Simulation summary

- La2SiO4Se (space group Pbcm), neutral Se vacancy, Se-rich: r2SCAN formation energy 4.62 eV
- hexagonal copper(II) sulfide, neutral copper monovacancy, Cu-rich chemical potential, lattice site 2c, frac. coords. [1/3, 2/3, 0.25]: r2SCAN formation energy 0.78 eV
- vanadyl selenite (space group P21/c, monoclinic), neutral selenium monovacancy, Se-rich chemical potentials: r2SCAN+U formation energy 1.79 eV
- Fe3Co4Al (space group P4/mmm, tetragonal), neutral iron monovacancy, 1a site (0, 0, 0), Fe-rich conditions: r2SCAN (remark: ends as Co on Fe's site beside a vacancy of Co) formation energy 2.46 eV
- C2H5KN3O4PS (space group P-1, triclinic), neutral hydrogen monovacancy, 2i, frac. coords. 0.46 0.91 0.88, μ_H at the H-rich limit: r2SCAN+rVV10 formation energy 2.68 eV
- Li4Ta3NbO12 (space group R3), neutral Nb vacancy, Nb-rich: r2SCAN formation energy 14.62 eV
- silver zinc phosphate (space group P21/c, monoclinic), neutral silver monovacancy, Ag-rich chemical potentials: r2SCAN formation energy 1.24 eV
- ErCoSi2 (space group Cmcm, orthorhombic), neutral erbium monovacancy, Er-rich chemical potentials: r2SCAN formation energy 4.74 eV
- MgB9N (space group R-3m), neutral B vacancy, site 18h at 0.11 0.89 0.54, B-rich: r2SCAN formation energy 4.19 eV
- ordered MoSe0.5S1.5 (space group P-6m2, hexagonal), neutral selenium monovacancy, Se-rich chemical potentials: r2SCAN+rVV10 formation energy 2.50 eV
- Sc4Ru7Ge6 (space group Im-3m, cubic), neutral ruthenium monovacancy, under ruthenium-rich conditions, 12d position at fractional coordinates 0.25, 0, 0.5: r2SCAN formation energy 1.51 eV
- BaNi2Si2 (space group Cmcm), neutral Ba vacancy, Ba-rich: r2SCAN formation energy 3.56 eV